Calculated properties

[DFT-HSE06] zircon-type HfSiO₄, Zn atom occupying a Hf lattice site, total spin moment of 0 μB in the 0 charge state and 1 μB in the -1 charge state, with a metastable structure in the -1 charge state (remark: one charge is never the lowest (negative U)): (0/−1) charge transition level above the VBM = 1.47 eV, (0/−1) charge transition level below the CBM = 5.77 eV